First-principles data

Q: What does r²SCAN-D4//ωB97X-D3(BJ) give for the vapor-phase oxidative addition (OA) step RuH₂(PF₃)₃ + NH₃ → RuH₃(NH₂)(PF₃)₃ (remark: the same calculation in ωB97M-V missed its lab check on transition metals' reaction enthalpies; a species has a lower, rearranged form; a species is a high-lying triplet, not what would really form)?
A: The 298 K reaction enthalpy is 235.8 kJ mol⁻¹.

Task: estimate the PW6B95-D3(BJ)//ωB97X-D3(BJ) result for the oxidative addition reaction Rh(Me-amd)(CO)₂(g) + HI(g) → RhH(Me-amd)I(CO)₂(g) (Me-amd: N,N'-dimethylacetamidinate) (remark: the same calculation in ωB97M-V missed its lab check on transition metals' reaction enthalpies; the path may end in a higher isomer of the product).
Answer: 298 K reaction enthalpy -53.2 kJ mol⁻¹

Q: What does PW6B95-D3(BJ)//ωB97X-D3(BJ) give for the gas-phase ligand exchange RuOF4 + SiH2I2 → RuOF3I + SiH2FI (remark: not checked against measurements)?
A: The 298 K reaction enthalpy is -137.0 kJ mol⁻¹.

Task: estimate the r²SCAN-D4//ωB97X-D3(BJ) result for the gas-phase conversion of MoF₅ to Mo(SiCl₃)F₄ via silylation by SiHCl₃ with release of HF (remark: not checked against measurements).
Answer: 298 K reaction enthalpy 87.8 kJ mol⁻¹